DFT results

* TlBaSeBr in R-3m, no. 166: r2SCAN+rVV10 first-neighbor distance r(Tl–Se) 3.14 Å, first-neighbor distance r(Ba–Br) 3.17 Å
* KPrCr₂O₈ in P-3m1, no. 164: r2SCAN meta-GGA volume per atom 19 Å³/atom